Calculated properties

At the HSE06 hybrid DFT level, AlIn₃ScN₅ (R3m) shows a ΔHf of -0.52 eV atom⁻¹. At the BLYP level, KYSe2 (P-3m1) shows a ΔHf of -1.95 eV atom⁻¹.